| Compound | Symmetry | Case | Functional | Work function φ [eV] |
|---|---|---|---|---|
| MoNi2 | P6/mmm | (10-10)-oriented surface, 10.5 Å film | r²SCAN+rVV10 | 4.94 |